Within ωB97X-D3(BJ), gaseous Ta(SiCl3)F4 is found to have a dipole moment of 1.06 D.
CaRh2Si2 in I4/mmm, #139 (r2SCAN-optimized geometry) was studied in DFT-r2SCAN, where its ballistic conductance per area (across the (001) plane) equals 0.529 ×10¹⁵ S/m², its ballistic conductance per area (across the (100) plane) equals 0.422 ×10¹⁵ S/m², its ballistic conductance per area (across the (110) plane) equals 0.417 ×10¹⁵ S/m², its ballistic conductance per area (across the (101) plane) equals 0.439 ×10¹⁵ S/m² and its ballistic conductance per area (across the (111) plane) equals 0.424 ×10¹⁵ S/m².
The point defect Nb_Al in alpha-Al2O3 was studied in DFT-r2SCAN, where its Bader charge of the Nb atom (defect charge +2) equals 2.92 e, its Bader charge of the Nb atom (defect charge +1) equals 2.50 e, its Bader charge of the Nb atom (defect charge 0) equals 2.02 e and its Bader charge of the Nb atom (defect charge -1) equals 1.48 e.
the 2nd TS for Si-Sn cleavage with OH⁻(aq) as the etching species and the SiH2(OH)-SnH3 cluster standing in for SiGeSn (3 further explicit waters, etchant at 1 mol/L, associative path; at this point: Si-Sn breaks) was studied in B3LYP-D4/C-PCM, where its Si-Sn distance (bond to the leaving group) equals 2.779 Å and its magnitude of the imaginary frequency equals 129 cm-1.
Within transition-state theory on optB88-vdW//r2SCAN+rVV10, the reaction O-[C5H13O2Si]* + MoO2Cl2 → O-MoO2Cl* + [C5H13O2Si]Cl at a full inhibitor layer of trimethoxy(propyl)silane (bound by Si(nPr)(OMe)3 + H* → SiC5H13O2* + CH4O; 0.7 per nm²) on methylated amorphous SiO2 with 2.8 Si-CH3/nm² and 1.4 OH/nm² (model of SiOCH) (1.45 nm² supercell, gas pressure 10 Pa) (remark: not checked against measurements; one patch of a glass that a learned potential made; the slab may have a lower form; with estimated vibrations) is found to have a log10 of the rate constant of the reaction from the adsorbed state in s⁻¹ (400 °C) of 3.0.
Within r2SCAN on HSE06 geometries, the (Sb_Si–N_i) defect complex in Si (charge +1, spin 1/2, about Cs symmetry, nucleus: Si with 3 Si at 2.34 to 2.36 Å and 1 Sb at 2.66 Å, 5.89 Å from the atom with the most spin) (remark: sensitive to the k-mesh; the isotropic part lacks core polarization) is found to have an isotropic ²⁹Si hyperfine coupling a of -86.1 MHz and an axial ²⁹Si hyperfine coupling b (A∥ = a + 2b) of -13.3 MHz.
the gas-phase dissociation WCl3Br2⁻ → WCl2Br2⁻ + Cl was studied in ωB97M-V//ωB97X-D3(BJ) (remark: not checked against measurements; far from the other functionals), where its dissociation energy at 0 K equals 3.91 eV.
Within ωB97X-D3(BJ), the reactant-side complex (gas-phase oxidative addition, Mo(CO)5 + CH3OH → MoH(CH3O)(CO)5) (singlet state) is found to have an entropy at 298 K and 1 bar relative to the separated reactants of -142.2 J/(mol K) and a total Hirshfeld charge on the first reactant's atoms of -0.19 e.
Within transition-state theory on optB88-vdW//r2SCAN+rVV10, the reaction GaMe3 → C3H8Ga* + H* (by C-H scission; GaMe3 = trimethylgallium) at a full inhibitor layer of (dimethylamino)trimethylsilane (bound by SiMe3(NMe2) → SiC5H14N* + ½ H2; 2.0 per nm²) on Mo (110), bare (1.54 nm² supercell, gas pressure 10 Pa) (remark: not checked against measurements; from a constrained structure, not a true saddle; other bonds change too; the inhibitors move aside, over an unknown barrier; the top may be a constrained point on the way into the layer; with estimated vibrations) is found to have a log10 of the rate constant of the reaction from the adsorbed state in s⁻¹ (250 °C) of 3.5.
Within DFT-PBEsol, a random distribution of Cl on the N sublattice of W2N in I41/amd, #141 (12.0 defects per 100 lattice sites, i.e. 36% of the N sublattice) (remark: the lattice partly rebuilt itself on relaxing; a cell changed shape, which a film might not allow; not fully relaxed) is found to have a root-mean-square displacement of the atoms from their lattice sites of 0.83 Å and a largest principal strain against the perfect crystal at equal volume (in any cell, uncertain by up to 2 points) of 12.3 %.
Within DFT-r2SCAN, the point defect Mn_Hf in ferroelectric orthorhombic HfO2 is found to have a local moment on the Mn atom (charge -1, in its PAW sphere) of 3.77 μB and a local moment on the Mn atom (charge -2, in its PAW sphere) of 4.54 μB.
The reaction La-O + H2O → La-OH + H-O of one molecule with one La-O bond in amorphous La2Si2O7 (mean over 3 typical bonds) was studied in rev-vdW-DF2 on r2SCAN+rVV10 geometries (remark: barely checked against measurements; a learned potential made the glass; probably about 0.2 eV too low, to judge by coupled cluster on molecules; the search is unsure in glasses with a metal; many such bonds gave no path; at some sites the attacked bond doesn't fully break; at some sites a higher saddle may lie on the way), where its transition-state energy (relative to the free gas and the empty glass) equals 0.42 eV.
The point defect Fe_i in cubic BAs was studied in r2SCAN with HSE06 band edges (remark: a lower state may be missing; less sure for a partly filled d or f shell), where its transition level above valence band (+1/0) equals 0.44 eV and its transition level below conduction band (+1/0) equals 1.39 eV.
Within HSE06 (partly with r2SCAN force constants) + T-matrix and Boltzmann transport, Fe on Si's site in beta-Si3N4 in P63/m (charge -2, 4 unpaired electrons, no free-carrier scattering, 1e20 defects/cm³) (remark: the same calculation in r2SCAN missed its lab check on dopants that give free carriers; the defect's scattering is probably a little low; leaves out scattering by the defect's spin or reorientation; this method makes the pure crystal's conductivity far too high) is found to have a mean phonon-defect scattering rate from the force-constant change alone (2 THz) of 1.2 ns⁻¹, a mean phonon-defect scattering rate from the force-constant change alone (3 THz) of 17 ns⁻¹, a mean phonon-defect scattering rate from the force-constant change alone (4 THz) of 45 ns⁻¹, a mean phonon-defect scattering rate from the force-constant change alone (6 THz) of 240 ns⁻¹, a mean phonon-defect scattering rate from the force-constant change alone (8 THz) of 190 ns⁻¹ and a mean phonon-defect scattering rate from the force-constant change alone (12 THz) of 140 ns⁻¹.
gaseous Si(OH)(OEt)2 (name: diethoxo(hydroxo)silicon) was studied in binary-encounter-Bethe (BEB) theory on Hartree-Fock orbitals with an ωB97M-V threshold (remark: not checked against measurements), where its peak total electron-impact ionization cross section equals 17.6 Å² and its electron energy at the peak of the ionization cross section equals 83 eV.
Within transition-state theory on RPBE//r2SCAN+rVV10, the reaction GeH4(g) + Cl* → H* + GeH3Cl(g) (exchange with a surface group; the two bonds swap partners) at a surface Ge atom on Cl-covered Ge(001)-2×1 (2.56 nm² cell) (remark: not checked against measurements) is found to have a log10 of the rate of crossing the barrier in s⁻¹ (from the gas at 1 Torr, per free site, 300 °C) of -13.9, a log10 of the rate of crossing the barrier in s⁻¹ (from the gas at 1 Torr, per free site, 400 °C) of -11.4 and a log10 of the rate of crossing the barrier in s⁻¹ (from the gas at 1 Torr, per free site, 500 °C) of -9.5.
Be-doped wurtzite ZnO with Be on 8.33% of cation sites ((0001) film, -2% biaxial strain, one Zn44Be4O48 SQS) was studied in DFT-r2SCAN (remark: not checked against measurements), where its longitudinal sound speed along c at open circuit equals 7.02 km/s.
Within ωB97X-D3(BJ), the gas-phase oxidative addition Co(CO)2(NO) + CH3OH → CoH(CH3O)(CO)2(NO) (remark: spin-contaminated) is found to have an activation entropy at 298 K and 1 bar (from separated reactants, singlet path) of -163.8 J/(mol K) and a zero-point contribution to the activation enthalpy (from separated reactants, singlet path) of -8.1 kJ/mol.
(110) cleavage through a layer of interstitial H in Cu in Fm-3m, #225 (hydrogen sheet concentration 2.77/nm², equivalent to 1 in every 4 primitive planar cells, neutral supercell, split at an interlayer distance of 1.26 Å) was studied in DFT-r2SCAN, where its traction (at a rigid opening of 0.25 Å) equals 16.9 GPa, its traction (at a rigid opening of 0.45 Å) equals 21.1 GPa, its traction (at a rigid opening of 0.56 Å) equals 21.5 GPa, its traction (at a rigid opening of 0.65 Å) equals 21.2 GPa, its traction (at a rigid opening of 0.9 Å) equals 19.0 GPa and its traction (at a rigid opening of 1.4 Å) equals 13.1 GPa.
Within RPBE//rev-vdW-DF2, the dissociation step *Al(CH3)Cl → *AlCl + *CH3 on the (111) facet of Rh is found to have an activation barrier from the adsorbed reactant of 0.20 eV.
Within r2SCAN+rVV10, ClF3 adsorbed on the clean m-ZrO2(-111) surface (coverage 0.75 per nm², reacted: split into FCl (on O and Zr) and 2 × F (on Zr), 2 Cl-F bonds opened) (remark: not checked against measurements; other products may be lower) is found to have a reactive adsorption energy from the gas (negative if exothermic) of -4.23 eV.
Within r2SCAN+rVV10, a top Hf atom (originally bonded to already come out onto the surface, 6.3 Å from its site, and has 6 F) carrying 1 H (the surface has 1 F fewer) on m-HfO2(-111) fluorinated to 18.3 F per nm² (rebuilt surface, 1.31 nm² simulation cell) (remark: the surface has many rebuilt forms, and lower ones may exist; the surface is metastable, as it has a lower form) is found to have a Bader charge of the Hf atom of 2.79 e, an outward displacement of the Hf atom of -1.32 Å, a length of the Hf atom's shortest bond to the surface of 2.06 Å and a number of the Hf atom's remaining bonds to the surface of 3.
An In atom (neighbours O at 2.07, 2.14, 2.18 and 2.25 Å; H at 1.83 Å; nearest metal Zn at 2.98 Å; 1.83 Å from the defect) at an O vacancy holding two H (charge +1; as two H on metals; the missing O was bonded to 2 In and 1 Zn; nearest metals Zn at 1.8 Å, In at 2.1 Å, In at 2.2 Å, In at 3.2 Å and In at 3.4 Å) in amorphous In-Zn oxide (In:Zn = 1:1) was studied in LAK on r2SCAN geometries (remark: a learned potential made the glass; the structure isn't a minimum in HSE06; the isotropic part lacks core polarization; this form is never the stable one in HSE06), where its isotropic ¹¹⁵In hyperfine coupling equals 32.0 MHz, its principal ¹¹⁵In hyperfine value (smallest in size) equals 26.5 MHz, its principal ¹¹⁵In hyperfine value (middle in size) equals 27.6 MHz and its principal ¹¹⁵In hyperfine value (largest in size) equals 41.8 MHz.
Within RPBE on r2SCAN geometries, interstitial Au in TaC in Fm-3m (remark: not checked against measurements; it pushes an atom of C off its site) is found to have a solution energy (against bulk Au) of 9.97 eV.
the gas-phase reaction CH3NCNCH3 → CH3NCN + CH3 was studied in r2SCAN-D4//PBE0-D3(BJ), where its reaction enthalpy at 298 K equals 266.8 kJ/mol.
Within transition-state theory on optB88-vdW//r2SCAN+rVV10, the reaction [C5H7O2]* + Ru(cymene)(chd) → [C5H7O2]Ru(cymene)* + chd (Ru(cymene)(chd) = (1,3-cyclohexadiene)(p-cymene)ruthenium) at a full inhibitor layer of acetylacetone (enol) (bound by Hacac → C5H7O2* + ½ H2; 2.5 per nm²) on Ru (0001), bare (1.57 nm² supercell, gas pressure 10 Pa) (remark: not checked against measurements; from a constrained structure, not a true saddle; the products lie above the transition state; with estimated vibrations) is found to have a log10 of the rate constant of the reaction from the adsorbed state in s⁻¹ (250 °C) of -7.7.
V_O in a-In-Ga-Zn-O (In:Ga:Zn = 1:3:2) (site-averaged) was studied in HISS + transition-state theory with r2SCAN prefactors (remark: a learned potential made the glass; not checked against measurements; in r2SCAN it would probably ionise first at most sites; a larger cell would probably lower r2SCAN's barrier at some sites), where its log10 of the lowest-barrier hop's rate per second (charge 0, the vacancy moves, at 100 °C) equals -7.1, its log10 of the lowest-barrier hop's rate per second (charge 0, the vacancy moves, at 250 °C) equals -1.2 and its log10 of the lowest-barrier hop's rate per second (charge 0, the vacancy moves, at 400 °C) equals 2.1.
Within DFT-HSE06, a Si atom (bonded to 1 O at 1.61 Å, 1 H at 1.67 Å and 2 Si at 2.36 to 2.46 Å; bonded to the added H; 0.1 Å into the Si from the interface) at interstitial H (charge +1; 0.2 Å into the Si from the interface) in a stack of (001)Si/SiO2 structure (model no. 2) (remark: one small model of the interface; includes a wider rearrangement of the stack; atoms move off their sites) is found to have an intrinsic-atomic-orbital (IAO) charge of Si (ground state) of 0.70 e.
gaseous NiOI (name: iodooxonickel) was studied in r2SCAN-D4//ωB97X-D3(BJ) (remark: not checked against measurements; includes a large, rough spin-orbit shift), where its vertical ionization energy equals 9.67 eV.
The (100) surface of PtSi in Pnma (outer planes as cut: Si/Si/Pt/Pt at depths of 0.0/0.8/1.8/1.9 Å, axes: 5.7 × 3.6 × 6.0 Å) was studied in RPBE//rev-vdW-DF2 (remark: not checked against measurements), where its surface energy (at mid-range chemical potentials) equals 1.4 J/m².
*IrCl3 + *Zn → *IrCl2 + *ZnCl on Ir(111) was studied in r2SCAN+rVV10//rev-vdW-DF2 (remark: the same calculation in rev-vdW-DF2 missed its lab check; the saddle is only one stage's, and another may be higher; DFT didn't follow the whole path), where its activation barrier from the separately adsorbed reactants equals 0.08 eV.
O vacancy in the vicinity of the a-InGaZn4O7/a-HfO2 interface (0.9 Å into the amorphous InGaZn4O7 from interface 2, total charge +1, reaction: H in the O vacancy → the vacancy + H on a nearby anion) was studied in DFT-HSE06 (remark: one path at one site in one model; not checked against measurements), where its forward barrier equals 1.16 eV, its reverse barrier equals 1.33 eV and its reaction energy (final less initial state) equals -0.17 eV.